Simulation summary

crystal, symmetry, theory, remark, result
(100)-oriented elpasolite cesium silver antimony chloride surface, -, r2SCAN+rVV10, -, surface energy 0.3 J/m2
Ag2ZnGeTe4, I-4, r2SCAN+rVV10, -, density 5.99 g/cm³; energy above competing phases -1 meV/atom; cohesive energy 2.94 eV/atom
tetragonal RbLiZnO₂, I4̄m2, Boltzmann equation in r2SCAN+rVV10, -, "share of the lattice thermal conductivity that is tunnelling between modes at 300 K by the Boltzmann equation in r2SCAN 3.63 %; ratio of the best direction's lattice thermal conductivity to the worst's at 300 K by the Boltzmann equation in r2SCAN 3.02; lattice thermal conductivity in its worst direction at 300 K by the Boltzmann equation in r2SCAN 1.90 W/(m K); mean width of the phonons, as a share of their frequency, at 300 K by the Boltzmann equation in r2SCAN 3.21 %; mean lattice thermal conductivity at 300 K by the Boltzmann equation in r2SCAN 4.45 W/(m K); mean lattice thermal conductivity in r2SCAN with dispersion forces at 300 K in grains of 50 nm 3.5 W/(m K)"
InGa2Te3, C2/m, r²SCAN, -, net moment 0.0 μB/atom
c-hafnium(IV) nitride, -, r²SCAN, -, shear modulus 117 GPa; Young's modulus 297 GPa
rhombohedral Pt₃ZnB, R3̄m, r²SCAN, -, net moment 0.0 μB/atom
tetragonal BaAg₂O₂, I4₁/amd, TASK, -, calculated excess of the least direct gap over the band gap in TASK 0.00 eV
monoclinic TlCoF₅, C2/c, HSE06, -, calculated least direct gap 1.74 eV
tetragonal MgBeGe₂As₄, I4̄2m, HSE06, -, calculated band gap 0.4 eV
(100)-oriented tetragonal Fe₄Ni₁₅Al surface, P4/mmm, r²SCAN, -, surface energy 2.6 J/m2
(111)-oriented monoclinic Sr₄Nb₅O₁₅ surface, C2/m, r²SCAN, -, surface energy 1.2 J/m2
TiFeCoAl, F-43m, r²SCAN, -, energy of formation -0.5 eV/atom
trigonal In₂Ga₄O₉, P3̄c1, HSE06, -, calculated least direct gap 3.78 eV; calculated band gap with spin-orbit coupling 3.71 eV
trigonal Rb₂IrN₂, P3̄m1, "PBEsol, harmonic", -, "lowest optical phonon at Γ (negative if imaginary) by PBEsol 37 cm⁻¹; highest phonon at Γ without the LO shift by PBEsol 1689 cm⁻¹; lowest phonon among the waves that double the cell (negative if imaginary) by PBEsol -15 cm⁻¹; most imaginary phonon (negative, or 0 if there is none) by PBEsol -15 cm⁻¹; top of the phonon spectrum by PBEsol 1694 cm⁻¹"
HgGa4As4Se, R3m, "a photodiode's simulation (drift-diffusion, with HSE06's gap and carriers and r2SCAN+rVV10's spectrum)", -, photodiode bandwidth 46.51 GHz; bandwidth-efficiency product 35.43 GHz; saturation current density 18757.6 A/cm²; quantum efficiency at 940 nm 76 %
WS2, R3m, HSE06+D3, with a line 73% as strong at 376 cm⁻¹, frequency of the strongest Raman line in HSE06 450 cm⁻¹